La5Ga4 (space group C2/m, no. 12)
functional: MGGAC
density of states within about 0.2 eV of the Fermi level: 0.705 states/eV per atom

Ba3IrO6 (space group C2/m), +2.4% biaxial strain in the (010) plane
functional: mBEEF
net magnetic moment: 0.30 μB per atom

CoPdSi (space group P4/nmm, no. 129)
functional: HSE06
remark: doubtful: it includes the strain energy of another functional's geometry
formation energy: -0.34 eV per atom

Ag2CdGeTe4 (space group I-42m, no. 121)
functional: HSEsol
computed smallest direct gap: 0.434 eV